1. CoB2SnO6 (R-3), P substituting for O, 1 in 18: HSE06 theoretical widest gap near the Fermi level 2.214 eV, theoretical gap between filled and empty levels 2.214 eV, net spin moment of the cell 8 μB, largest spin moment on one atom 2.764 μB
2. Li3LuBr6 (C2), neutral vacant Br site (site 2 of 3), 30-site supercell, all Δμ = 0 relative to the elemental phases: mBEEF (remark: doubtful: it includes the strain energy of another functional's geometry) defect formation energy 4.25 eV
3. ScAlN2 (P4/nmm): PET-MAD-S 1.6 (machine-learned potential) volume 9.9 Å³/atom
4. In2GaAl3Sb6 (Pm), As on the Sb site (site 4 of 6), 1 in every 24 substituted: HSE06 substitution energy -0.39 eV
5. Ti2Co3Ge (P63/mmc): PBEsol energy of formation -0.53 eV/atom
6. TaPt (P4/nmm), neutral Ta antisite on the Pt site, 32 atoms/cell: HSE06 density of states within about 0.4 eV of the Fermi level 0.446 states/eV per atom
7. YCuSi (Pmmm), neutral Cu vacancy, 24-atom cell, from the pure elements: HSE06 (remark: doubtful: it includes the strain energy of another functional's geometry) defect formation energy 1.38 eV
8. Ca4RhPd3 (P4/mmm), neutral vacant Pd site (site 2 of 3), 32-site supercell, all Δμ = 0 relative to the elemental phases: optB88-vdW (remark: doubtful: it includes the strain energy of another functional's geometry) defect formation energy 1.19 eV
9. Sr2Pt3AuGa4 (C222), Al on the Ga site (site 1 of 3), 1 in every 12 substituted: r2SCAN+SOC density of states within about 0.4 eV of the Fermi level 0.468 states/eV per atom
10. La2Ag3GaAl4 (P-4m2), Pb on the Ga site, 1 in every 4 substituted: PBEsol substitution energy 0.61 eV
11. Sn2Si5Ge7 (I-4m2), Sb on the Sn site, 1 in every 4 substituted: PBEsol theoretical gap between filled and empty levels 0.000 eV
12. MgTm (Pm-3m): r2SCAN energy of formation 0.02 eV/atom